{"formula": "LaBiS", "sg": "P4/nmm, no. 129", "case": "(001)-plane biaxial strain: -0.8%", "xc": "DFT-HSE06", "computed E_gap [eV]": 0.00}
{"formula": "Hf₂Ni₁₂Si₇", "sg": "P3̄, no. 147", "xc": "HSEsol", "computed E_gap [eV]": 0.00}
{"formula": "Co2Pt2Ni3Al7", "sg": "P4/mmm", "case": "+2% biaxial strain in the (001) plane, other dimensions held", "xc": "DFT-HSE06", "computed E_gap [eV]": 0.00}
{"formula": "Sc₅Ag₄Al", "sg": "P4/mmm, no. 123", "case": "under biaxial strain of +1.5% in the (100) plane, other dimensions fixed", "xc": "DFT (LDA)", "computed E_gap [eV]": 0.00}
{"formula": "SrMg₂Hg₂", "sg": "I4/mmm, no. 139", "case": "(100)-plane biaxial strain: +2.4%", "xc": "BLYP", "computed E_gap [eV]": 0.00}
{"formula": "A15 niobium-tin", "sg": "Pm3̄n, no. 223", "case": "under uniaxial strain of +2.4% in the [001] direction, other dimensions fixed", "xc": "DFT-HSE06", "computed E_gap [eV]": 0.00, "measured": "unstrained Nb3Sn (A15, Pm-3n): band gap 0 eV (a metal, no gap)"}
{"formula": "CuAg₂N", "sg": "C2/m, no. 12", "case": "at the lattice parameters of CuAg₂O", "xc": "DFT-PBEsol", "computed E_gap [eV]": 0.00}
{"formula": "BaCuPSe4", "sg": "I-4", "case": "on the lattice of BaCuPS4", "xc": "DFT-r2SCAN", "computed E_gap [eV]": 1.33}
{"formula": "Cu3As", "sg": "Pm-3n", "xc": "DFT-HSE06", "computed E_gap [eV]": 0.00}
{"formula": "CSe₂ (carbon diselenide)", "sg": "Pnma, no. 62", "xc": "HSE06+D3(BJ)", "computed E_gap [eV]": 2.77}
{"formula": "TaNbV₂O₆", "sg": "R3, no. 146", "case": "AFM, alternating (0001) planes", "xc": "DFT-HSE06", "computed E_gap [eV]": 1.05}
{"formula": "Pd₂HfGe₂", "sg": "I4/mmm, no. 139", "case": "at the lattice parameters of Co₂HfGe₂", "xc": "DFT (LDA)", "computed E_gap [eV]": 0.00}
{"formula": "Ti3Cu", "sg": "Pm-3m", "case": "-1% biaxial strain in the (110) plane", "xc": "DFT-PBEsol", "computed E_gap [eV]": 0.00}
{"formula": "Ga2SbAs", "sg": "P-6m2", "xc": "DFT (LDA)", "computed E_gap [eV]": 0.00, "measured": "GaAs0.5Sb0.5 (alloy, F-43m): band gap 0.81 eV"}
{"formula": "Sn2MnSe3S3", "sg": "Cm", "case": "+1% biaxial strain in the (001) plane", "xc": "HISS", "computed E_gap [eV]": 0.20}
{"formula": "elpasolite Cs₂KGaF₆", "xc": "DFT-HSE06", "computed E_gap [eV]": 8.67}
{"formula": "La5ScSb6", "sg": "C2/m", "xc": "M06-SX", "computed E_gap [eV]": 0.00}
{"formula": "Li₈SnGeO₈", "sg": "Amm2, no. 38", "xc": "DFT-HSE06", "computed E_gap [eV]": 5.05}
{"formula": "AgCdAlTe₃", "sg": "Cm, no. 8", "case": "(001)-plane biaxial strain: +0.8%", "xc": "GW (G0W0 from HSE06)", "computed E_gap [eV]": 1.60}
{"formula": "Ni₂FeGaN", "sg": "P4/mmm, no. 123", "xc": "DFT-HSE06", "computed E_gap [eV]": 0.00}
{"formula": "CsKAl₂Pb₂", "sg": "P4mm, no. 99", "case": "at the lattice parameters of CsKIn₂Pb₂", "xc": "DFT-PBEsol", "computed E_gap [eV]": 0.00}
{"formula": "VGeO₄", "sg": "I4₁md, no. 109", "xc": "DFT-HSE06", "computed E_gap [eV]": 2.77}
{"formula": "Sc₅P₄S", "sg": "I4/mmm, no. 139", "case": "pressure: 9 GPa", "xc": "HISS", "computed E_gap [eV]": 0.00}
{"formula": "In₃BN₂P₂", "sg": "P3m1, no. 156", "case": "(0001)-plane biaxial strain: -2.4%", "xc": "DFT-HSE06", "computed E_gap [eV]": 0.00}